Computed values

a-SiOCN (11 at.% H, Si₄₀O₄₀N₁₈C₁₀H₁₄ supercell), one He atom, at the bottleneck of one simulation cell, in a ring of 8 Si, 1 C, 2 N and 5 O atoms, centered 2.13 Å from the nearest atom of the unperturbed glass, shortest contact He–H 2.19 Å by rev-vdW-DF2 on r²SCAN+rVV10 geometries (remark: not checked against measurements; the glass is a bond-switching model) -> energy barrier for permeation from the gas phase to the highest saddle point on the most favourable path through the glass 0.05 eV, migration barrier from the lowest-energy site to the highest saddle point on the most favorable path through the glass 0.12 eV